DFT results

alpha-cristobalite SiO2 (101) surface carrying 4.9 × 10¹⁴ single silanols/cm², band of the rock of CH3 bonded to N (the highest in wavenumber of 3 such; 3 modes per cell) at the reacting site after the step O-SiMe3* + Sn(NMe2)4 → O-Sn(NMe2)3* + SiMe3(NMe2) (earlier: SiMe3(NMe2) binds at O-H and loses NMe2 as HNMe2), 1.6 nm² cell by DFT (PBEsol) (remark: such values missed their lab check in r2SCAN+rVV10; the product may have lower forms) → intensity-weighted mean harmonic frequency 1209 cm-1